Calculated properties

Task: estimate the PBEsol on HSE06 geometries result for S on N's site next to S on N's site in wurtzite AlN (space group P63mc) (charge -1, spin 1/2, about Cs symmetry, nucleus: S with 4 Al at 2.21 to 2.37 Å, part of the defect, 3.35 Å from the atom with the most spin) (remark: the isotropic part lacks core polarization).
Answer: isotropic ³³S hyperfine coupling a 2.92 MHz and axial ³³S hyperfine coupling b (A∥ = a + 2b) 0.07 MHz

Q: What does DD-PBE0 on HSE06 geometries give for Mn on Ga's site next to S on N's site in wurtzite GaN (space group P63mc) (charge +1, spin 2, about Cs symmetry, nucleus: S with 3 Ga at 2.24 to 2.26 Å and 1 Mn at 2.34 Å, part of the defect, 2.34 Å from the atom with the most spin) (remark: the isotropic part lacks core polarization)?
A: The isotropic ³³S hyperfine coupling a is 12.2 MHz and the axial ³³S hyperfine coupling b (A∥ = a + 2b) is 1.22 MHz.